compound & symmetry & theory & m$_{e}$* [m_e] \\
\hline
tetragonal SrEuCl$_{4}$ & P4/mmm & r²SCAN+rVV10 & 0.72 \\